In incorporated on the Ag sublattice (In<sub>Ag</sub>) in AgLa<sub>5</sub>Mg<sub>4</sub> (#123) (1 in every 4 substituted) was studied in HSE06, where its substitution energy equals -0.63 eV.

Cl incorporated on the S sublattice (Cl<sub>S</sub>) (5-fold site) in Ba<sub>2</sub>SiO<sub>2</sub>S<sub>2</sub> (#11) (1 in every 8 substituted) was studied in PBEsol+D3(BJ) (remark: doubtful), where its computed widest band gap in the vicinity of the Fermi level equals 1.783 eV.

ZnNi<sub>4</sub>(100) (#87) (8.3 Å slab) was studied in PBEsol+DMFT, where its computed bandgap energy equals 0.00 eV.

ordered Cd<sub>0.6</sub>Hg<sub>0.4</sub>Se(11-20) (#160) (6.5 Å slab) was studied in HSE06, where its computed smallest direct gap equals 1.872 eV.

NaSrPb3B3N6 (R-3m) was studied in HSE06, where its volume equals 15.5 Å³/atom.

Cd2Hg3Zn3S8 (P-4) was studied in r²SCAN, where its a-axis length equals 5.723 Å and its c lattice constant equals 11.34 Å.

Within r2SCAN+rVV10+SOC, Pb<sub>2</sub>SnCd<sub>3</sub>As<sub>3</sub>Sb<sub>3</sub> (#8) is found to have a density of states within about 0.4 eV of the Fermi energy of 0.139 states/eV per atom.

Within RPA@r2SCAN, Ni<sub>2</sub>Nb<sub>3</sub>TaSi<sub>4</sub> (#8) is found to have a formation energy per atom of -0.67 eV atom⁻¹.

The neutral La vacancy (V<sub>La</sub>) (8-fold site) in Ga<sub>2</sub>AgLa<sub>8</sub> (#2) (33-atom cell, chemical potentials of the pure elements) was studied in LDA (remark: doubtful: it includes the strain energy of another functional's geometry), where its formation energy equals 0.77 eV.

Ni substituting for In in zinc-blende InP (F-43m) (1 in 16) was studied in PBEsol+DMFT, where its highest long-lived on-site d-electron moment in the paramagnetic (PM) phase equals 0.298 Bohr magnetons and its maximum instantaneous local moment of a d shell equals 1.014 Bohr magnetons.

ZnPd<sub>7</sub>Sb<sub>2</sub>As<sub>2</sub>(001) (#139) (14.9 Å slab) was studied in GGA-PBEsol, where its mean nearest-neighbour distance equals 2.526 Å, its film thickness t from the outermost nuclear positions equals 12.77 Å and its minimum nearest-neighbour distance equals 2.399 Å.

Au incorporated on the Mg sublattice (Au<sub>Mg</sub>) (13-fold site) in Sn<sub>2</sub>CoMg<sub>6</sub> (#189) (1 in every 18 substituted) was studied in r²SCAN, where its a-axis length equals 8.119 Å, its c lattice constant equals 3.233 Å, its average nearest-neighbor distance at the 13-coordinate dopant site equals 3.124 Å and its relative change in volume per atom equals -0.749 %.